DFT results

compound  symmetry  case  theory  remark  result
quartz (SiO2)  P3_221, #154  interstitial Au atom (Au_i), at the lowest point of the migration energy curve  r2SCAN  a rival form or path lies close; not checked against measurements  ΔV_rel (q = -1, EF = EV) 46.3 Å^3; defect relaxation volume in charge state -1 at EF = E_CBM 31.4 Å^3
sinoite (Si2N2O)  -  interstitial La atom (La_i), at the lowest point of the migration energy curve  HSE06  not checked against measurements  ΔV_rel (q = +3, EF = EV) 6.5 Å^3; defect relaxation volume in charge state +3 at EF = E_CBM 34.3 Å^3
cubic Nb  Im-3m, #229  Mo-vacancy complex (Mo_Nb–V_Nb), at the lowest point of the migration energy curve  r2SCAN  a rival form or path lies close; the same calculation in PBEsol missed its lab check  defect relaxation volume -10.4 Å^3
cubic C  Fd-3m, #227  interstitial Zr atom (Zr_i), at the lowest point of the migration energy curve  DD-r²SCAN  depends on the cell's size; the same calculation in r2SCAN missed its lab check  defect relaxation volume for q = 0 27.6 Å^3
body-centered cubic W  -  Ti-vacancy complex (Ti_W–V_W), at the lowest point of the migration energy curve  RPBE  a rival form or path lies close; the same calculation in PBEsol missed its lab check  defect relaxation volume -5.6 Å^3
fluorite-type CoSi2  -  Hf at the Co position (Hf_Co)  r2SCAN  not checked against measurements  defect relaxation volume 16.4 Å^3; min. slope of formation energy vs. (001) in-plane biaxial tensile strain across orientational variants of the defect -457 meV/%; (dE_f/dε_∥)_max over orientations, (001) biaxial strain, tension positive -13 meV/%; dE_f/dε for uniaxial stress ∥ [100] (ε > 0 in tension, min. over orientations) -143 meV/%; dE_f/dε for uniaxial stress ∥ [100] (ε > 0 in tension, max. over orientations) 134 meV/%
B2 NiAl  Pm-3m  Cu on Ni's site  r2SCAN  not checked against measurements  defect relaxation volume 2.0 Å^3; slope of the defect formation energy versus biaxial strain in the (001) plane (tensile positive) -16 meV/%; strain coefficient of the formation energy for uniaxial stress along [100], tension positive -5 meV/%
WC-type TaN  -  Mg at the Ta position (Mg_Ta)  RPBE  not checked against measurements  defect relaxation volume 0.0 Å^3; site-projected magnetic moment at the solute, μ_solute 0.1 Bohr magnetons; ΔM_tot (defective minus pristine cell) 1.8 Bohr magnetons; slope of the defect formation energy versus biaxial strain in the (001) plane (tensile positive) -61 meV/%; strain coefficient of the formation energy for uniaxial stress along [100], tension positive -22 meV/%